Compound & Symmetry & Functional & Result \\
\hline
CuNdP$_2$ & I-4m2 & PET-OMat-S (machine-learned potential) & elastic stiffness coefficient c$_{44}$ 68.20 GPa; Voigt-Reuss-Hill Poisson ratio ν$_{VRH}$ 0.238; polycrystalline longitudinal sound velocity 5.455 km/s; shear sound speed (polycrystalline) 3.199 km/s; Debye temperature from elastic constants 397.2 K \\
Lu6Pb3O2 & I4/mmm & DFT-LDA & density of states within about 0.4 eV of the Fermi energy 0.464 states/eV per atom; VRH shear modulus G 44.68 GPa; Young's modulus E in the Hill approximation 114.9 GPa; elastic stiffness coefficient c$_{11}$ 156.4 GPa; elastic stiffness coefficient c$_{12}$ 70.35 GPa; elastic stiffness coefficient c$_{13}$ 46.69 GPa \\